H-terminated Si(100)-(2×1) (one H per dimer atom), etch step (*O)2(*SiH)SiH + HCl(g) → (*O)(*SiH)SiHCl + *OH (HCl breaking the Si-O back bond; O inserted in two of its back bonds), simulation box with 1.18 nm² in-plane area by transition-state theory on rev-vdW-DF2//r²SCAN+rVV10 (remark: r2SCAN+rVV10 missed its lab check on barriers) -> log10 of the rate of passage through the TS in s⁻¹ per free site from the gas-phase reactant at 1 Torr and 25 °C -2.6, log10 of the rate of passage through the TS in s⁻¹ per free site from the gas-phase reactant at 1 Torr and 250 °C -0.5, log10 of the rate of passage through the TS in s⁻¹ per free site from the gas-phase reactant at 1 Torr and 600 °C 0.7, log10 of the rate constant in s⁻¹ for reaction from the adsorbed state at 25 °C 2.5, log10 of the rate constant in s⁻¹ for reaction from the adsorbed state at 250 °C 6.4, log10 of the rate constant in s⁻¹ for reaction from the adsorbed state at 600 °C 8.4
hydroxylated (101) surface of α-cristobalite SiO₂, 4.9 OH nm⁻², all single silanols, reaction O-BCl2* + NH3 → O-BCl(NH2)* + HCl (co-reactant's ligand exchange; following O-H* + BCl3 → O-BCl2* + HCl; the grafted B is bonded to one O of the surface), slab model with a 1.63 nm² lateral cell by transition-state theory on rev-vdW-DF2//r²SCAN+rVV10 (remark: r2SCAN+rVV10 missed its lab check on barriers; the products lie above the transition state) -> log rate (base 10, s⁻¹ per free site) with the gas at 1 Torr as the initial state, at 400 °C 4.8, log10 of the rate constant in s⁻¹ from the adsorbed state at 100 °C 1.2, log10 of the rate constant in s⁻¹ from the adsorbed state at 200 °C 3.8, log10 of the rate constant in s⁻¹ from the adsorbed state at 300 °C 5.5, log10 of the rate constant in s⁻¹ from the adsorbed state at 400 °C 6.7
otherwise H-saturated Si(001)(2×1), reaction Si2H6(g) → SiH3* + SiH3* (dissociative adsorption; SiH3 goes to the Ge atom and SiH3 to the Si atom) at neighbouring atoms of two dimers in one row (bare Si and bare Ge), slab model with a 2.36 nm² lateral cell by transition-state theory on rev-vdW-DF2//r²SCAN+rVV10 (remark: r2SCAN+rVV10 missed its lab check on barriers) -> log rate (base 10, s⁻¹ per free site) with the gas at 1 Torr as the initial state, at 400 °C 3.3, log rate (base 10, s⁻¹ per free site) with the gas at 1 Torr as the initial state, at 600 °C 3.0, log rate (base 10, s⁻¹ per free site) with the gas at 1 Torr as the initial state, at 800 °C 2.8, log rate (base 10, s⁻¹ per free site) with the gas at 1 Torr as the initial state, at 1000 °C 2.7, log10 of the rate constant in s⁻¹ from the adsorbed state at 400 °C 9.1, log10 of the rate constant in s⁻¹ from the adsorbed state at 600 °C 9.8